Simulation summary

Compound  Symmetry  System  Functional  Remark  Result
ScB3P4  Amm2  on the lattice of AlB3P4  rVV10  -  mean NN distance 1.935 Å; mean bond length between the Sc site and its 3 nearest neighbours 2.206 Å
AuAg  Pmmn  on the lattice of AuCu  GGA-PBEsol  -  mean NN distance 2.673 Å; mean bond length between the Ag site and its 12 nearest neighbours 2.726 Å
Fe8Co7Ni  P4/mmm  -3% biaxial strain in the (001) plane, other dimensions held  GGA-PBE  -  mean NN distance 2.413 Å; shortest Ni–X distance (X in the first shell) 2.432 Å; distance from nickel to the furthest atom in its first coordination sphere 2.432 Å
AgZn  P4/mmm  +4.5% shear strain between [110] and [001]  GGA-PBEsol  -  mean NN distance 2.641 Å; shortest Ag–X distance (X in the first shell) 2.641 Å; distance from silver to the furthest atom in its first coordination sphere 2.757 Å
La3ReO8  Cmcm  +3.38% shear strain between [010] and [100]  GGA-PBEsol  -  mean NN distance 2.072 Å; shortest Re–X distance (X in the first shell) 1.839 Å; distance from rhenium to the furthest atom in its first coordination sphere 1.950 Å
CuCoPtNi  Pmmm  +1.5% biaxial strain in the (100) plane, other dimensions held  LDA  -  mean NN distance 2.549 Å; shortest Ni–X distance (X in the first shell) 2.549 Å; distance from nickel to the furthest atom in its first coordination sphere 2.586 Å
Ba2VRuO6  P4/mmm  +3.6% shear strain between [100] and [001]  GGA-PBE  -  mean NN distance 2.123 Å; shortest O–X distance (X in the first shell) 1.872 Å; distance from oxygen to the furthest atom in its first coordination sphere 2.065 Å
TiMoCoAu  P4mm  +1.6% biaxial strain in the (001) plane, other dimensions held  GGA-PBE  -  mean NN distance 2.651 Å; shortest Au–X distance (X in the first shell) 2.760 Å; distance from gold to the furthest atom in its first coordination sphere 3.217 Å
RbCd4P3  R-3m  on the lattice of KCd4P3  GGA-PBEsol  -  mean NN distance 2.670 Å; mean bond length between the Rb site and its 12 nearest neighbours 3.552 Å
CsPbClBr2  P4/mmm  -4.5% uniaxial strain along [100], other dimensions held  GGA-PBE  -  mean NN distance 3.113 Å; shortest Br–X distance (X in the first shell) 2.806 Å; distance from bromine to the furthest atom in its first coordination sphere 3.027 Å
ordered AlP0.25As0.75  R3m  on the lattice of Ga4PAs3  GGA-PBE  -  mean NN distance 2.447 Å; mean bond length between the Al site and its 4 nearest neighbours 2.463 Å
eta carbide (Fe2C)  -  +3% biaxial strain in the (100) plane, other dimensions held  GGA-PBEsol  -  mean NN distance 1.937 Å; shortest C–X distance (X in the first shell) 1.937 Å; distance from carbon to the furthest atom in its first coordination sphere 1.960 Å
Cd2ZnCl6  P-3m1  +4.5% uniaxial strain along [11-20], other dimensions held  r2SCAN+D3(BJ)  -  mean NN distance 2.557 Å; shortest Cl–X distance (X in the first shell) 2.443 Å; distance from chlorine to the furthest atom in its first coordination sphere 2.652 Å
Li4Pd2AgAl  R-3m  on the lattice of Li4Au2AgAl  GGA-PBEsol  -  mean NN distance 2.587 Å; mean bond length between the Pd site and its 14 nearest neighbours 2.832 Å
Co2Ag3Al  P2/m  on the lattice of Co2Ag3Cu  GGA-PBEsol  -  mean NN distance 2.609 Å; mean bond length between the Al site and its 12 nearest neighbours 2.689 Å
Al2Cu  P-3m1  +4.5% biaxial strain in the (11-20) plane, other dimensions held  GGA-PBEsol  -  mean NN distance 2.619 Å; shortest Cu–X distance (X in the first shell) 2.619 Å; distance from copper to the furthest atom in its first coordination sphere 2.939 Å
ordered W0.375Mo0.625  C2/m  +6.75% shear strain between [001] and [010]  GGA-PBEsol  -  mean NN distance 2.669 Å; shortest W–X distance (X in the first shell) 2.670 Å; distance from tungsten to the furthest atom in its first coordination sphere 2.772 Å
GeSi2N4  Imma  +1.12% shear strain between [010] and [001]  GGA-PBEsol  -  mean NN distance 1.827 Å; shortest Ge–X distance (X in the first shell) 1.957 Å; distance from germanium to the furthest atom in its first coordination sphere 1.980 Å
ZrCrN2  P-6m2  on the lattice of ZrWN2  GGA-PBE  doubtful  mean NN distance 2.195 Å; mean bond length between the Cr site and its 6 nearest neighbours 2.118 Å
Zr6FeTe2  P-62m  +3% biaxial strain in the (0001) plane, other dimensions held  GGA-PBE  -  mean NN distance 2.862 Å; shortest Fe–X distance (X in the first shell) 2.626 Å; distance from iron to the furthest atom in its first coordination sphere 2.626 Å
WO2  P42/mnm  on the lattice of SnO2  GGA-PBE  -  mean NN distance 2.029 Å; mean bond length between the W site and its 6 nearest neighbours 2.097 Å
EuPd2Sn2  P4/nmm  +1.5% biaxial strain in the (100) plane, other dimensions held  GGA-PBEsol  -  mean NN distance 2.816 Å; shortest Eu–X distance (X in the first shell) 3.479 Å; distance from europium to the furthest atom in its first coordination sphere 3.612 Å
VNbN2  P63/mmc  on the lattice of VMoN2  GGA-PBE  -  mean NN distance 2.084 Å; mean bond length between the Nb site and its 6 nearest neighbours 2.205 Å
CdI2-type SnSe2  -  +2% uniaxial strain along [1-100], other dimensions held  PBE+D3(BJ)  -  mean NN distance 2.736 Å; shortest Sn–X distance (X in the first shell) 2.736 Å; distance from tin to the furthest atom in its first coordination sphere 2.759 Å
ScSbSe3  -  nanosheet  GGA-PBEsol  -  mean NN distance 2.693 Å; thickness t measured between outermost atomic centres 6.636 Å; a-axis length 3.892 Å; b-axis length 6.818 Å; mean bond length between the Sc site and its 6 nearest neighbours 2.735 Å
Hf2ZrGeO8  Cm  on the lattice of Hf2TiGeO8  r²SCAN  -  mean NN distance 1.897 Å; mean bond length between the Zr site and its 6 nearest neighbours 2.089 Å
HfGe2SiO8  Pmmm  +1.5% uniaxial strain along [001], other dimensions held  GGA-PBEsol  -  mean NN distance 1.883 Å; shortest O–X distance (X in the first shell) 1.836 Å; distance from oxygen to the furthest atom in its first coordination sphere 2.053 Å
ordered Ba0.5Ca0.5TiO3  Fm-3m  +3% biaxial strain in the (110) plane, other dimensions held  GGA-PBEsol  -  mean NN distance 2.146 Å; shortest Ca–X distance (X in the first shell) 2.765 Å; distance from calcium to the furthest atom in its first coordination sphere 2.848 Å
LaNiZn2  Cmmm  +3.6% uniaxial strain along [010], other dimensions held  GGA-PBEsol  -  mean NN distance 2.642 Å; shortest La–X distance (X in the first shell) 3.098 Å; distance from lanthanum to the furthest atom in its first coordination sphere 3.489 Å
HfSSe  -  nanosheet, on the lattice of MoSSe  GGA-PBEsol  -  mean NN distance 2.493 Å; thickness t measured between outermost atomic centres 3.692 Å; mean bond length between the Hf site and its 6 nearest neighbours 2.543 Å
NiSe  Fm-3m  +1.5% biaxial strain in the (001) plane, other dimensions held  GGA-PBEsol  -  mean NN distance 2.451 Å; shortest Se–X distance (X in the first shell) 2.451 Å; distance from selenium to the furthest atom in its first coordination sphere 2.488 Å
LaPtSb  F-43m  on the lattice of HoPtSb  GGA-PBEsol  -  mean NN distance 2.829 Å; mean bond length between the La site and its 4 nearest neighbours 2.829 Å